DFT results

| crystal | symmetry | method | mixing enthalpy (reference states: Ta and Ti, both in space group Im-3m) [meV/atom] |
|---|---|---|---|
| Ta3Ti | Fm-3m | MACE-MPA-0 (machine-learned potential) | 23.00 |